Computed values

According to r2SCAN+rVV10, the reaction F* + MoOCl4 → Cl* + MoOFCl3 on (111) face of TiN with a complete fluorine adlayer in the bulk-continuation nitrogen sites (in-plane cell area 0.93 nm²) (remark: a structure isn't fully relaxed; other bonds change too; the product isn't quite the equation's) has a Cl-Ti distance of the bond formed in the reaction, in the product geometry of 2.19 Å.